formula, symmetry, functional, remark, highest Γ-point phonon frequency [1/cm]
Ba3Sr3Sb4As2, P-62m, r2SCAN+rVV10, without LO-TO splitting, 242
Mo3Zn2N, "P4_132, No. 213", r²SCAN, without LO-TO splitting, 585
Sr3SnSe4, "Pmm2, No. 25", r2SCAN+rVV10, without LO-TO splitting, 169
Ba5Y2Al2ZrO13, P63/mmc, r²SCAN, has imaginary modes; without LO-TO splitting, 1019
Ag2MgSnS4, "P-42m, No. 111", r²SCAN, without LO-TO splitting, 343
Cs2PtSb2, "Cmcm, No. 63", r2SCAN+rVV10, without LO-TO splitting, 214
Rb2S (rubidium sulfide), "Pnma, No. 62", r2SCAN+rVV10, without LO-TO splitting, 200
antifluorite rubidium selenide, -, r2SCAN+rVV10, without LO-TO splitting, 106
SiTe2 (silicon ditelluride), "I-42d, No. 122", r2SCAN+rVV10, without LO-TO splitting, 380
Ba2Zn2SbAsF2, "P4mm, No. 99", r²SCAN, without LO-TO splitting, 261
SiAs4Te7, "P-3m1, No. 164", r2SCAN+rVV10, has imaginary modes; without LO-TO splitting, 253
Ba5Ru2O10, "C222_1, No. 20", r²SCAN, without LO-TO splitting, 734
Sr3ErRhO6, "R-3c, No. 167", r²SCAN, without LO-TO splitting, 587
Sr2Ti6O11N2, "Cm, No. 8", r²SCAN, without LO-TO splitting, 1001
PtSe, "P4_2/mmc, No. 131", r²SCAN, without LO-TO splitting, 286
Sc2CrIrO8, "Cmmm, No. 65", r²SCAN, has imaginary modes; without LO-TO splitting, 803